Calculated properties

SrGaSb (Pnma), (010) facet, 9.7-Å-thick slab
functional: HSE06 hybrid DFT
theoretical direct gap E_g,dir: 0.227 eV

V5Ga3 (I-4m2), (100) facet, 5.5-Å-thick slab
functional: HSE06 hybrid DFT
WF: 4.41 eV

Ta5CN4 (P-6m2)
functional: N12
ΔE_f: -0.95 eV atom⁻¹

TlGa3S4 (I422)
functional: TASK
theoretical band gap E_g: 1.20 eV

NbTi5C6 (C2/m), (010) facet, 9.2-Å-thick slab
functional: GGA-PBEsol
electronic density of states near the Fermi level (within about 0.2 eV): 0.430 states/eV per atom

Hg2SSe (P3m1)
functional: r2SCAN meta-GGA
theoretical E_gap (HOMO-LUMO): 0.000 eV

La3ScO6 (Amm2), (010) facet, 4.7-Å-thick slab
functional: r2SCAN+D3(BJ)
remark: doubtful: the cell's symmetry or starting geometry may have kept it from a lower structure
ionization potential (IP): 3.94 eV

SrCaGaSi (Amm2), tungsten on the calcium site, substitution level 1/7
functional: rev-vdW-DF2
substitution energy E_sub: 4.08 eV